Simulation summary

Task: estimate the r2SCAN result for CrIn2YS6 (R3).
Answer: bulk over shear modulus 2.44, longitudinal sound speed 5.49 km/s, transverse sound speed 2.83 km/s, mean sound speed 3.16 km/s, Debye temperature 338 K and minimum lattice thermal conductivity 0.80 W/(m K)

Task: estimate the r2SCAN result for TlRbGeO3 (P-1).
Answer: field gradient Vzz (Rb) 4.05 ×10²¹ V/m², field gradient's asymmetry (Rb) 0.74, quadrupole coupling size (Rb) 13.1 MHz, highest NQR line (Rb) 7.10 MHz, field gradient Vzz (Tl) -15.7 ×10²¹ V/m² and field gradient's asymmetry (Tl) 0.41

Task: estimate the r2SCAN result for MnHoB4 (Pbam).
Answer: mean Bader basin volume (Ho) 12.9 Å³, mean Bader basin volume (Mn) 9.5 Å³ and mean Bader basin volume (B) 8.7 Å³

Q: What does r2SCAN give for ZnIrNiTa (F-43m)?
A: The states at the Fermi level per eV per atom of its element (Ta 5d) is 0.10, the states at the Fermi level per eV per atom of its element (Ni 3d) is 0.11, the states at the Fermi level per eV per atom of its element (Ir 5d) is 0.041 and the states at the Fermi level per eV per atom of its element (Zn 3d) is 0.002.

Q: What does r2SCAN give for InPd4Sr2Si3 (P-4m2)?
A: The volume is 19.6 Å³/atom.

Q: What does r2SCAN+rVV10 give for MnSb4SeS6 (C2/m)?
A: The shear modulus is 19.3 GPa, the Young's modulus is 48.3 GPa, the Poisson ratio is 0.25, the density is 4.66 g/cm³, the hydrostatic bulk modulus is 28.5 GPa and the universal anisotropy index is 2.3.

Q: What does r2SCAN+rVV10 give for C7H5ClN2O (P2_1/c)?
A: The mean Bader charge (C) is 0.40 e, the mean Bader charge (H) is 0.24 e, the mean Bader charge (O) is -1.15 e, the mean Bader charge (N) is -1.30 e and the mean Bader charge (Cl) is -0.28 e.

Task: estimate the r2SCAN result for AlPtRh (I4mm).
Answer: electrons per atom (filled shells, Rh 4d) 8.4, band centre from the Fermi level (filled shells, Rh 4d) -2.39 eV, electrons per atom (filled shells, Pt 5d) 9.0, band centre from the Fermi level (filled shells, Pt 5d) -3.69 eV, electrons per atom (filled shells, Al 3p) 2.1 and band centre from the Fermi level (filled shells, Al 3p) -4.73 eV

Q: What does r2SCAN give for FeMg2BaH8 (P-3m1)?
A: The hole mass (in the ab plane) is 17 m_e and the hole mass (along c) is 2.6 m_e.

Task: estimate the r2SCAN result for CuRh2Ti3 (P4/mmm).
Answer: reflectance (450 nm) 43 %, reflectance (550 nm) 40 %, reflectance (633 nm) 51 % and reflectance (650 nm) 53 %

Q: What does r2SCAN give for IrLa2 (P4_2/mnm)?
A: The states at the Fermi level per eV per atom of its element (La 5d) is 0.80, the states at the Fermi level per eV per atom of its element (La 4f) is 0.074 and the states at the Fermi level per eV per atom of its element (Ir 5d) is 0.10.

Task: estimate the r2SCAN result for ordered Mg0.5Zn1.5IrGe (P3m1).
Answer: formation energy -0.36 eV/atom